We ran r2SCAN+rVV10//rev-vdW-DF2 on the reaction Ti(C2H5)CpCl2* → Ti(C2H4)CpCl2* + H* on Al-terminated Al3Ti(110) (remark: the same calculation in rev-vdW-DF2 missed its lab check; a bond is so stretched that an adsorbate may be little more than its pieces; may include the slab's own magnetism; the barrier may be too low, as DFT didn't follow the whole path; the barrier may be far too high, as the path may not begin at the reactant's lowest pose) and found that its activation energy from the adsorbed reactant is 0.91 eV. When CCHCH2CHCCH2CH2CHO* → CCHCH2CCCH2CH2CHO* + H* on Ru(0001) is calculated with optB88-vdW//rev-vdW-DF2 (remark: the same calculation in rev-vdW-DF2 missed its lab check), the activation energy from the adsorbed reactant is 0.14 eV. When CH3C(CH3)N* → CH3C(CH2)N* + H* on Mo(111) is calculated with r2SCAN+rVV10//rev-vdW-DF2 (remark: the same calculation in rev-vdW-DF2 missed its lab check), the activation energy from the adsorbed reactant is 0.47 eV. When CH3N(CH)CH2CN(CH3)CH3* → CH3N(C)CH2CN(CH3)CH3* + H* on Ni(111) is calculated with RPBE//rev-vdW-DF2, the activation energy from the adsorbed reactant is 0.24 eV. We ran RPBE//rev-vdW-DF2 on CH3CH2CH2CH* → CH3CH2CH2C* + H* on Rh(211) and found that its activation energy from the adsorbed reactant is 0.28 eV. We ran rev-vdW-DF2 on the IrSi(011) surface reaction cyclo[C(CHCH3)CHCHCHCH]* → cyclo[C(CHCH2)CHCHCHCH]* + H* (silicon termination, unit cell with b < a < c) (remark: this method missed its lab check) and found that its activation energy from the adsorbed reactant is 1.21 eV and its ETS − E(gas-phase reactant) is -1.05 eV. When the decomposition SiH2F2* → SiHF2* + H* over Si-terminated PtSi(011), indexed with b < a < c is calculated with r2SCAN+rVV10//rev-vdW-DF2 (remark: the same calculation in rev-vdW-DF2 missed its lab check), the activation energy from the adsorbed reactant is 0.31 eV and the ETS − E(gas-phase reactant) is 0.03 eV. We ran optB88-vdW//rev-vdW-DF2 on the reaction cyclo[C(C)CCHCHCH]* → cyclo[CCCHCHCH]* + C* on Al/Ni-terminated NiAl(110) (remark: the same calculation in rev-vdW-DF2 missed its lab check) and found that its activation energy from the adsorbed reactant is 0.91 eV.